Pb<sub>3</sub>SeTe<sub>2</sub> [I4/mmm]
functional: revTPSS
onset of strong absorption (10 per μm): 1.328 eV
reflectance at 589 nm: 65.02 %
refractive index at 589 nm: 6.266
extinction coefficient at 589 nm: 4.342
refractive index at 193 nm: 1.189
extinction coefficient at 193 nm: 1.800

dibarium germanate [I4/mmm]
functional: PBEsol
onset of strong absorption (10 per μm): 3.923 eV
reflectance at 589 nm: 15.36 %
refractive index at 589 nm: 2.289
extinction coefficient at 589 nm: 0.000
refractive index at 193 nm: 2.596
lab value: Ba2GeO4 (orthorhombic, Pnma): refractive index 1.87 (at 589 nm, greatest principal value)

ZnAu<sub>2</sub>SiS<sub>2</sub>Te<sub>2</sub> [C2]
functional: r2SCAN
onset of strong absorption (10 per μm): 2.173 eV
reflectance at 589 nm: 34.09 %
refractive index at 589 nm: 3.773
extinction coefficient at 589 nm: 0.344
refractive index at 193 nm: 1.760
extinction coefficient at 193 nm: 1.899

Ir4Bi4TeS3 [R3]
functional: HSE06
onset of strong absorption (10 per μm): 1.820 eV
reflectance at 589 nm: 47.88 %
refractive index at 589 nm: 5.207
extinction coefficient at 589 nm: 1.199
refractive index at 193 nm: 1.980
extinction coefficient at 193 nm: 2.389